Simulation summary

formula	system	functional	remark	result
amorphous In-Ga-Zn oxide (In:Ga:Zn = 3:1:2)	O atom (bonded to 4 In; 3.50 Å from the defect) at an O vacancy holding two H (charge +2; as one H on metal and a hydroxyl; the missing O was bonded to 1 In and 2 Zn; nearest metals Zn at 1.9 Å, Zn at 2.0 Å, In at 2.1 Å, In at 3.3 Å and Ga at 3.4 Å)	r²SCAN	such values missed their lab check; a learned potential made the glass	quadrupole coupling C_Q of ¹⁷O 4.44 MHz; field-gradient asymmetry η 0.33
a-InGaO (In:Ga = 2:1)	O atom (bonded to 2 In and 1 Ga; 2.97 Å from the defect) at interstitial H (charge -1; as a hydroxyl; nearest metals In at 2.6 Å, In at 2.8 Å, In at 2.8 Å, In at 2.8 Å and Ga at 2.8 Å)	LAK on r2SCAN geometries	such values missed their lab check; a learned potential made the glass; metals trap two of the electrons, and in HSE06 such forms are almost never as stable as charge +1; includes a lasting rearrangement of the glass; the sign means little, as η is near 1	quadrupole coupling C_Q of ¹⁷O 3.18 MHz